DFT results

A (001)-oriented film of LaAlGe2 (ca. 7 Å thick, in the ordered crystal's own setting) was studied in vdW-DF-C09, where its work function φ equals 3.45 eV.
Within DFT-HSE06, the (100) surface of SrMgGaGe2 in I-4m2 (6.5 Å film) is found to have a work function φ of 3.77 eV.
A (100) film of Y2Mo2Ge2C (about 9 Å thick (on the ordered crystal's own axes)) was studied in DFT-PBEsol, where its electronic density of states near the Fermi level (within about 0.2 eV) equals 0.559 states/eV per atom.
Co2Sn3 in #194 was studied in optB86b-vdW, where its electronic density of states near the Fermi level (within about 0.2 eV) equals 0.738 states/eV per atom.
Within DFT-PBEsol, RbTlS in #12 is found to have a minimum interatomic distance of 2.818 Å.
A neutral tantalum-site vacancy (VTa) in Ta2WMoP4 in #187 (32-atom supercell, elemental reference states) was studied in MACE-MPA-0 (machine-learned potential), where its E_form equals 2.70 eV.
ZrNbFe2AsP in #31 was studied in DFT-PBEsol, where its electronic density of states near the Fermi level (within about 0.4 eV) equals 0.705 states/eV per atom and its energy relative to the composition-weighted average of ZrNbFe2P2 and ZrNbFe2As2 in their Pmn21 forms equals 7.331 meV/atom.
Within DFT-r2SCAN, a phosphorus-for-oxygen substitution (PO) (site 2 of 2) in K3YB2O6 in #58 (1 out of 24) is found to have a lattice parameter a of 6.934 Å, a b-axis lattice constant of 9.381 Å, a unit-cell edge length c of 5.582 Å, a mean shortest interatomic distance from the doping site of 1.887 Å and a change in average atomic volume of 2.944 %.
Within DFT-r2SCAN, the (100) surface of Ti3Au4 in #139 (8.4 Å thick film) is found to have a γ_surf of 1.89 J/m2.
Within DFT-HSE06, HfZr3N in #221 is found to have an atomic volume of 18.7 A^3/atom.
Zn substituting for Mg (next to 4 Pt and 4 Rh) in Mg3RhPt2 in P-3m1 (1 in 24) was studied in DFT (LDA), where its electronic density of states near the Fermi level (within about 0.4 eV) equals 0.246 states/eV per atom.
Ta2MoMn in P4/mmm was studied in DFT-r2SCAN, where its lattice parameter a equals 3.136 Å, its unit-cell edge length c equals 6.290 Å, its density equals 13.77 g/cc, its avg. NN distance r_NN equals 2.702 Å and its minimum interatomic distance equals 2.685 Å.
A neutral Y interstitial in CaY3Ag4 in P4/mmm (32-atom cell) was studied in DFT-r2SCAN, where its electronic density of states near the Fermi level (within about 0.4 eV) equals 0.667 states/eV per atom.
Within LDA (VWN), Ti3Ge in #63 is found to have an electronic density of states near the Fermi level (within about 0.2 eV) of 0.967 states/eV per atom.
Within SCAN, a lead-for-indium substitution (PbIn) in InAl2As3 in #31 (1 out of 4) (remark: doubtful: it includes the strain energy of another functional's geometry) is found to have an energy of substitution of 1.44 eV.
FeCu4S4 in #121 was studied in PBEsol+DMFT, where its largest long-lived d-shell local moment in the paramagnetic state equals 2.809 μB and its maximum equal-time d-shell moment equals 3.014 μB.
Within DFT-r2SCAN, Zr3MnAl3Si2 in #189 is found to have a lattice parameter a of 6.584 Å, a unit-cell edge length c of 3.986 Å, a density of 5.167 g/cc, an avg. NN distance r_NN of 2.578 Å and a minimum interatomic distance of 2.519 Å.
A calcium-for-barium substitution (CaBa) (site 2 of 2) in 6H-BaFeO3 in #194 (1 out of 6) was studied in DFT-r2SCAN, where its energy of substitution equals 0.51 eV.
Within DFT-HSE06, the (010) surface of PtAg in Pmmn (9.4 Å film) (remark: doubtful: the cells may differ in a second way, such as a distortion that only some of them made, so their differences needn't come from the stated change) is found to have a work function φ of 4.96 eV.
Within DFT-PBEsol, Rh7Ni in Fm-3m is found to have an electronic density of states near the Fermi level (within about 0.4 eV) of 1.419 states/eV per atom, a spin polarization P close to the Fermi level of -1.72 % and a largest single-site spin moment (m_max) of 0.780 μB.
The (100) surface of SrPtAuAl5 in #44 (6.2 Å thick film) was studied in PET-OMAD-S (machine-learned potential), where its γ_surf equals 1.10 J/m2.
Within DFT-r2SCAN, LaMnIn5 in P4/mmm is found to have an electronic density of states near the Fermi level (within about 0.4 eV) of 0.503 states/eV per atom, a spin polarization P close to the Fermi level of -12.90 % and a largest single-site spin moment (m_max) of 3.904 μB.
Ti substituting for Mn in TaMn4Rh in F-43m (1 in 16) was studied in DFT-r2SCAN, where its energy of substitution equals -0.34 eV.
A neutral F vacancy (3-fold site) in Ba2CuF6 in Cmce (36-atom cell) was studied in DFT-PBEsol, where its M_tot per cell equals 3 μB and its largest single-site spin moment (m_max) equals 0.581 μB.
Within DFT-r2SCAN, a neutral O vacancy (site 2 of 9) in YZr4O9 in P1 (28-atom cell, from the pure elements) is found to have an E_form of 5.66 eV.
Within DFT-HSE06, Ce2In in #194 is found to have a net magnetization of 0.99 μB per atom.
Within DFT-PBEsol, TiAu2 in #139 is found to have a lattice parameter a of 3.415 Å and a unit-cell edge length c of 8.459 Å. Measurements on TiAu2 (I4/mmm) find a = 3.419, c = 8.514 Å (C11b).
The (100) surface of HfZrTa2Si2 in I4mm (5.7 Å film) was studied in rev-vdW-DF2, where its work function φ equals 4.24 eV.
Within PET-OMAD-S (machine-learned potential), the (001) surface of MgRh4Ge6 in #121 (9.0 Å thick film) is found to have a γ_surf of 1.47 J/m2.
Within DFT-HSE06, neutral lead on the bismuth site (PbBi) in PbBi2S4 in #166 (28-atom simulation cell) (remark: doubtful: a missing or small moment may come from starting with too little spin, or none) is found to have a calculated HOMO-LUMO energy gap ΔE_HL of 0.000 eV.
Within DFT-r2SCAN, Mg3Y3AgZn2 in #189 is found to have a lattice parameter a of 7.541 Å, a unit-cell edge length c of 4.184 Å, a density of 4.660 g/cc, an avg. NN distance r_NN of 2.916 Å and a minimum interatomic distance of 2.799 Å.
A molybdenum-for-niobium substitution (MoNb) in Ta4NbCN4 in #156 (1 out of 4) was studied in DFT-r2SCAN, where its electronic density of states near the Fermi level (within about 0.4 eV) equals 0.275 states/eV per atom.